DFT results

low-density a-InGaZnO₄ model with ρ = 5.53 g·cm⁻³, O atom (bonded to 2 In and 1 Ga; 2.50 Å from the defect) at interstitial H (charge +1; as a hydroxyl; nearest metals In at 2.6 Å, Zn at 2.7 Å, In at 2.8 Å, Ga at 3.0 Å and In at 3.1 Å) by HSE06 on r2SCAN geometries (remark: such values missed their lab check; a learned potential made the glass) -> C_Q (e²qQ/h) of ¹⁷O 5.54 MHz